formula	space group	system	functional	remark	isotropic ³¹P hyperfine coupling a [MHz]	axial ³¹P hyperfine coupling b (A∥ = a + 2b) [MHz]
GaP	-	gallium self-interstitial, charge 0, spin 1/2, about Cs symmetry, nucleus: P with 4 Ga at 2.36 to 2.38 Å, 3.45 Å from the atom with the most spin, mean of 2 alike	HSE06	this charge is never the stable one; the state is in doubt; the isotropic part lacks core polarization	58.0	2.89
InP	-	oxygen substitutional on phosphorus, charge 0, spin 1/2, about Td symmetry, nucleus: P with 4 In at 2.55 to 2.58 Å, 4.09 Å from the atom with the most spin, mean of 12 alike	r²SCAN on HSE06 geometries	the isotropic part lacks core polarization	51.8	6.05
beta-Si3N4	P63/m	B on Si's site next to P on Si's site, charge -1, spin 1/2, about C1 symmetry, nucleus: P with 4 N at 1.67 to 1.79 Å, part of the defect and with the most spin	HSE06	this charge is never the stable one; the isotropic part lacks core polarization	778	112
quartz (SiO2)	P3221, No. 154	gallium substitutional on silicon adjacent to a phosphorus substitutional on silicon, charge -1, spin 1/2, about C1 symmetry, nucleus: P with 4 O at 1.54 to 1.70 Å, part of the defect and with the most spin	DD-PBE0 on HSE06 geometries	this charge is never the stable one; the isotropic part lacks core polarization	3225	148